Simulation summary

P4Sn3 (space group No. 215), +1.6% biaxial strain in the (111) plane, other dimensions held; PBEsol; onset of strong absorption (10 per μm) 1.435 eV; reflectance at 589 nm 47.27 %; refractive index at 589 nm 4.620; extinction coefficient at 589 nm 1.862; refractive index at 193 nm 0.948; extinction coefficient at 193 nm 2.392
Hg2MgS3 (space group No. 8), Imm2 order; TASK; onset of strong absorption (10 per μm) 2.855 eV; reflectance at 589 nm 19.20 %; refractive index at 589 nm 2.529; extinction coefficient at 589 nm 0.257; refractive index at 193 nm 1.831; extinction coefficient at 193 nm 0.303
NiO4W (space group No. 13), +1% biaxial strain in the (010) plane; PBEsol; onset of strong absorption (10 per μm) 2.292 eV; reflectance at 589 nm 29.09 %; refractive index at 589 nm 3.308; extinction coefficient at 589 nm 0.321; refractive index at 193 nm 1.756; extinction coefficient at 193 nm 1.154
CuLuO3 (space group No. 57), +0.75% shear strain between [010] and [001]; PBEsol; onset of strong absorption (10 per μm) 1.276 eV; reflectance at 589 nm 33.15 %; refractive index at 589 nm 2.287; extinction coefficient at 589 nm 1.697; refractive index at 193 nm 2.147; extinction coefficient at 193 nm 0.680
As4Mg2SiSn (space group No. 82), -2% biaxial strain in the (100) plane; mTASK; onset of strong absorption (10 per μm) 2.877 eV; reflectance at 589 nm 23.90 %; refractive index at 589 nm 2.913; extinction coefficient at 589 nm 0.000; refractive index at 193 nm 2.139; extinction coefficient at 193 nm 2.124
LuO6SbZn2 (space group No. 12); HSE06; onset of strong absorption (10 per μm) 5.206 eV; reflectance at 589 nm 10.54 %; refractive index at 589 nm 1.962; extinction coefficient at 589 nm 0.000; refractive index at 193 nm 2.264; extinction coefficient at 193 nm 0.432
Mg2S3SeZn2 (space group No. 160); mBJ; onset of strong absorption (10 per μm) 4.934 eV; reflectance at 589 nm 12.78 %; refractive index at 589 nm 2.113; extinction coefficient at 589 nm 0.000; refractive index at 193 nm 3.033; extinction coefficient at 193 nm 1.122
ordered Cd0.8Zn0.2O (space group No. 160), at 2 GPa; HSE06 (remark: doubtful: the result may have an error that comes from the set-up or the analysis); onset of strong absorption (10 per μm) 1.514 eV
Hf2O6PbSr (space group No. 51), Pmma order with 67% unlike pairs; PBE0 (remark: doubtful); onset of strong absorption (10 per μm) 5.785 eV
Mg3Nb2O8 (space group C2/m), -3% uniaxial strain along [100]; HSE06; onset of strong absorption (10 per μm) 6.364 eV; reflectance at 589 nm 9.940 %; refractive index at 589 nm 1.921; extinction coefficient at 589 nm 0.000; refractive index at 193 nm 2.658; extinction coefficient at 193 nm 0.187
AlAs2In2P (space group No. 6), on the lattice of In2GaPAs2; HSE06; onset of strong absorption (10 per μm) 2.585 eV; reflectance at 589 nm 30.61 %; refractive index at 589 nm 3.459; extinction coefficient at 589 nm 0.242; refractive index at 193 nm 1.586; extinction coefficient at 193 nm 2.709
ordered Hg0.2Mg0.8S (space group No. 82); vdW-DF2; onset of strong absorption (10 per μm) 3.131 eV; reflectance at 589 nm 18.38 %; refractive index at 589 nm 2.501; extinction coefficient at 589 nm 0.000; refractive index at 193 nm 2.160; extinction coefficient at 193 nm 1.704
Br4CdNa2 (space group No. 65), -2.25% uniaxial strain along [001], other dimensions held; HSE06; onset of strong absorption (10 per μm) 5.378 eV; reflectance at 589 nm 7.842 %; refractive index at 589 nm 1.778; extinction coefficient at 589 nm 0.000; refractive index at 193 nm 2.192; extinction coefficient at 193 nm 0.522
GeMg2O4Zn (space group No. 12); r2SCAN; onset of strong absorption (10 per μm) 3.028 eV; reflectance at 589 nm 16.90 %; refractive index at 589 nm 2.396; extinction coefficient at 589 nm 0.000; refractive index at 193 nm 2.081; extinction coefficient at 193 nm 1.301
OZn (space group No. 216), +3.38% shear strain between [110] and [001]; HSE06; onset of strong absorption (10 per μm) 2.562 eV; reflectance at 589 nm 15.05 %; refractive index at 589 nm 2.268; extinction coefficient at 589 nm 0.001; refractive index at 193 nm 1.922; extinction coefficient at 193 nm 0.415 [experiment: unstrained OZn (wurtzite, P63mc): refractive index = 2.008 (one of two listed values)]
SeO2 (space group P42/mbc); HSE06+D3(BJ); onset of strong absorption (10 per μm) 5.443 eV; reflectance at 589 nm 11.33 %; refractive index at 589 nm 2.014; extinction coefficient at 589 nm 0.000; refractive index at 193 nm 2.773; extinction coefficient at 193 nm 1.177 [experiment: refractive index = 1.76 (at 589 nm)]
Ca4Ga6O12S (space group No. 217); r2SCAN; onset of strong absorption (10 per μm) 4.905 eV; reflectance at 589 nm 7.676 %; refractive index at 589 nm 1.766; extinction coefficient at 589 nm 0.000; refractive index at 193 nm 1.667; extinction coefficient at 193 nm 0.913
HgSe6Zn5 (space group No. 1); HSE06; onset of strong absorption (10 per μm) 2.835 eV; reflectance at 589 nm 27.92 %; refractive index at 589 nm 3.232; extinction coefficient at 589 nm 0.163; refractive index at 193 nm 2.063; extinction coefficient at 193 nm 2.196
Al2Ga2MgO8Zn (space group No. 44); r²SCAN+D4; onset of strong absorption (10 per μm) 5.436 eV; reflectance at 589 nm 8.431 %; refractive index at 589 nm 1.818; extinction coefficient at 589 nm 0.000; refractive index at 193 nm 2.037; extinction coefficient at 193 nm 0.263
InLuGe2O7 (space group C2/m); r2SCAN; onset of strong absorption (10 per μm) 4.884 eV; reflectance at 589 nm 9.448 %; refractive index at 589 nm 1.888; extinction coefficient at 589 nm 0.000; refractive index at 193 nm 2.185; extinction coefficient at 193 nm 0.437
CuAlS2 (space group Cm); HSE06; onset of strong absorption (10 per μm) 3.103 eV; reflectance at 589 nm 20.10 %; refractive index at 589 nm 2.625; extinction coefficient at 589 nm 0.026; refractive index at 193 nm 2.830; extinction coefficient at 193 nm 1.186 [experiment: CuAlS2 (chalcopyrite, I-42d): refractive index = 2.4]
BiLi2O6Ta (space group No. 146); r2SCAN; onset of strong absorption (10 per μm) 2.680 eV; reflectance at 589 nm 20.17 %; refractive index at 589 nm 2.631; extinction coefficient at 589 nm 0.003; refractive index at 193 nm 1.824; extinction coefficient at 193 nm 1.456
BeMnS2 (space group No. 122), at 4.5 GPa; PBEsol; onset of strong absorption (10 per μm) 1.727 eV; reflectance at 589 nm 35.30 %; refractive index at 589 nm 3.383; extinction coefficient at 589 nm 1.306; refractive index at 193 nm 2.091; extinction coefficient at 193 nm 1.206
Al8N2AsP3Sb2 (space group C2), on the lattice of Ga8N2AsP3Sb2; GW (G0W0@HSE06); onset of strong absorption (10 per μm) 2.829 eV; reflectance at 589 nm 27.76 %; refractive index at 589 nm 3.227; extinction coefficient at 589 nm 0.001; refractive index at 193 nm 2.009; extinction coefficient at 193 nm 2.593